HSE12s run on orthorhombic C1 Cr1 Hf1 N1 [Fdd2] finished: magnetic moment = 0.72 μ_B/atom
rev-vdW-DF2 run on rhombohedral ordered GaSe0.5S0.5 [R3m], R3m-type order, 50% pairs of dissimilar atoms finished: formation energy per atom = -0.64 eV/atom
DFT-r2SCAN run on cubic In6 Zr1 [Fm-3m] finished: bulk modulus B = 59 GPa
DFT-PBEsol run on tetragonal As2 In5 N3 [I4/mmm] finished: reflectance R at λ = 589 nm = 43.71 %, index of refraction at 589 nm = 3.224, extinction coefficient at 589 nm = 2.251, index of refraction at 193 nm = 1.349, extinction coefficient at 193 nm = 2.046
DFT-HSE06 run on monoclinic Al5 As2 N3 [C2] finished: computed min. direct gap = 1.967 eV
DFT-PBEsol run on orthorhombic Co1 Cu3 [Cmmm] finished: orbital moment m_orb of the most strongly magnetic element = 0.088 μB, Poisson's ratio (Hill) = 0.325, polycrystalline P-wave velocity = 5.429 km s⁻¹, isotropic aggregate VS = 2.766 km s⁻¹, ΘD (elastic) = 414.0 K
HSEsol run on monoclinic Cu2 Si2 Zn1 [C2/m], biaxial ε∥ = +1%, (001) plane (remark: doubtful) finished: elastic strain energy = 1.597 meV atom⁻¹
DFT-PBEsol run on monoclinic Ca1 Cs2 Cu2 S4 [C2/m] finished: bulk modulus B = 31 GPa